Computed values

MnS (space group I-4m2) by PBE => cell length a 3.917 angstrom, c 5.384 angstrom, density 3.497 g/cc, avg. NN distance r_NN 2.377 angstrom, minimum first-shell distance around S 2.377 angstrom, maximum first-shell bond length around sulfur 2.377 angstrom; vs measured: MnS (cubic, Fm-3m): density 3.99 g/cm³ (theoretical density)